First-principles data

With DD-PBE0 on HSE06 geometries, we obtain for Nb on Hf's site next to interstitial N in monoclinic HfO2 (space group P21/c) (charge +1, spin 1/2, about C1 symmetry, nucleus: Hf with 6 O at 2.03 to 2.24 Å and 1 N at 2.21 Å, 2.21 Å from the atom with the most spin) (remark: hardly checked against measurements for such a metal; this charge is never the stable one; the isotropic part lacks core polarization) an isotropic hyperfine coupling constant of ¹⁷⁷Hf of 7.75 MHz and a ¹⁷⁷Hf anisotropic hyperfine parameter b (A∥ = a + 2b) of 1.45 MHz.
Calculations on a Hf substitutional on Mg (Hf(Mg)) in B1 MgO (charge 0, spin 1, about C2h symmetry, nucleus: Hf with 6 O at 2.19 to 2.22 Å, part of the defect and with the most spin) with DFT-HSE06 (remark: hardly checked against measurements for such a metal; the orbital term is left out, and may be large; the isotropic part lacks core polarization) yield an isotropic hyperfine coupling constant of ¹⁷⁷Hf of -14.4 MHz and a ¹⁷⁷Hf anisotropic hyperfine parameter b (A∥ = a + 2b) of 4.51 MHz.
With DFT-HSE06, we obtain for an O vacancy neighboring a Si substitutional on Hf (V(O)–Si(Hf)) in ordered Hf₀.₅Zr₀.₅O₂ (space group Pc, #7) (polar orthorhombic phase, Hf and Zr in alternate (001) planes, charge -1, spin 1/2, on the O site with 2 Hf and 1 Zr at a mean 2.11 Å, about C1 symmetry, nucleus: Hf with 6 O at 2.01 to 2.28 Å, 3.29 Å from the atom with the most spin) (remark: the isotropic part lacks core polarization) an isotropic hyperfine coupling constant of ¹⁷⁷Hf of 25.0 MHz and a ¹⁷⁷Hf anisotropic hyperfine parameter b (A∥ = a + 2b) of 3.00 MHz.
Calculations on a B substitutional on Si neighboring an Al substitutional on Si (B(Si)–Al(Si)) in zircon-type HfSiO₄ (charge -1, spin 1/2, about Cs symmetry, nucleus: Hf with 8 O at 2.08 to 2.36 Å, 2.36 Å from the atom with the most spin) with r²SCAN on HSE06 geometries (remark: the isotropic part lacks core polarization) yield an isotropic hyperfine coupling constant of ¹⁷⁷Hf of -10.3 MHz and a ¹⁷⁷Hf anisotropic hyperfine parameter b (A∥ = a + 2b) of -0.49 MHz.
With DFT-HSE06, we obtain for a Hf substitutional on Al neighboring a Hf substitutional on Al (Hf(Al)–Hf(Al)) in α-Al₂O₃ (space group R-3c, #167) (charge -1, spin 1/2, about Ci symmetry, nucleus: Hf with 6 O at 2.07 to 2.21 Å, part of the defect and with the most spin, mean of 2 alike) (remark: hardly checked against measurements for such a metal; the orbital term is left out, and may be large; the isotropic part lacks core polarization) an isotropic hyperfine coupling constant of ¹⁷⁷Hf of 15.3 MHz and a ¹⁷⁷Hf anisotropic hyperfine parameter b (A∥ = a + 2b) of -8.75 MHz.
With PBEsol on HSE06 geometries, we obtain for an O interstitial defect neighboring a Hf substitutional on Si (Oᵢ–Hf(Si)) in β-Si₃N₄ (charge -1, spin 1/2, about C1 symmetry, nucleus: Hf with 4 N at 1.99 to 2.08 Å and 1 O at 2.04 Å, part of the defect, 2.04 Å from the atom with the most spin) (remark: this charge is never the stable one; the isotropic part lacks core polarization) an isotropic hyperfine coupling constant of ¹⁷⁷Hf of -19.8 MHz and a ¹⁷⁷Hf anisotropic hyperfine parameter b (A∥ = a + 2b) of 1.97 MHz.
Calculations on a Ga vacancy neighboring a Hf substitutional on Ga (V(Ga)–Hf(Ga)) in β-Ga₂O₃ (space group C2/m, #12) (charge 0, spin 1, on the Ga site with 4 O at a mean 1.84 Å and the Ga site with 4 O at a mean 1.84 Å, about C2h symmetry, nucleus: Hf with 6 O at 2.06 Å, part of the defect, 3.68 Å from the atom with the most spin) with r²SCAN on HSE06 geometries (remark: the isotropic part lacks core polarization) yield an isotropic hyperfine coupling constant of ¹⁷⁷Hf of -0.51 MHz and a ¹⁷⁷Hf anisotropic hyperfine parameter b (A∥ = a + 2b) of 0.07 MHz.